First-principles data

At the PET-OMat-S (machine-learned potential) level, Ga3PAsSb in Cm shows a ΔEf of -0.24 eV per atom.